{"compound": "amorphous InGaZnO4 with a low mass density of 4.75 g cm⁻³", "system": "O atom (bonded to 2 In and 1 Zn; to 3 In and 1 Zn without the defect; 3.51 Å from the defect) at an O vacancy (charge 0; the missing O was bonded to 2 In and 1 Zn; nearest metals In at 1.8 Å, Zn at 2.2 Å, In at 2.5 Å, Ga at 3.3 Å and In at 3.6 Å)", "method": "r2SCAN", "remark": "not checked against measurements; a learned potential made the glass; includes a lasting rearrangement of the glass; with the core hole its sign may differ", "O 1s XPS binding energy shift (initial-state approximation) referenced to the mean of all O sites in the defect-free film [eV]": -0.42, "ΔEB(O 1s, initial state) with respect to the same site in the defect-free cell [eV]": 0.17}